Si–Br cleavage through HF-assisted water attack on SiH₃-Br in aqueous solution, associative attack at 1 molar etchant, with 3 more water molecules included explicitly by r2SCAN-D4/SMD//B3LYP-D4 (remark: this method missed its lab check; no saddle was found, so a constrained structure stands in for it) -> ΔG_TS1 relative to the sum of the isolated reactants (Si–O bond making, T = 25 °C) 29.3 kJ/mol
Ge wet-etch step modeled by Ge-Ge cleavage of the GeH₂(GeH₃)-GeH₃ cluster with F⁻(aq), 1 M etchant, +3 explicit H2O, direct reaction, no adduct formed by ωB97M-V/SMD//B3LYP-D4 (remark: this method missed its lab check; no saddle was found, so a constrained structure stands in for it) -> free energy of activation for step 1 (Ge-Ge bond rupture with Ge-F bond formation) relative to the separate reactants at 25 °C 140.3 kJ/mol